Calculated properties

- MgAuAl (F-43m): optB88-vdW volume per atom 20.1 Å³ per atom
- ordered Mg0.25Cd0.25Zn0.5S (R3m): DFT-PBEsol bulk modulus K 67 GPa